Simulation summary

formula & system & theory & H 1s contribution to the hole orbital after ionisation without geometry relaxation [%] & In 5p contribution to the hole orbital after ionisation without geometry relaxation [%] & RMS radius of the orbital vacated by vertical ionization [angstrom] \\
\hline
gaseous InH3(NCMe) & name: (acetonitrile)trihydridoindium & ωB97M-V//ωB97X-D3(BJ) & 67 & 28 & 1.8 \\